MnReGa2Si2 (space group Imma, No. 74) by HISS => energy of mixing from ReGaSi and MnGaSi in the P4/nmm structure 4.104 meV/atom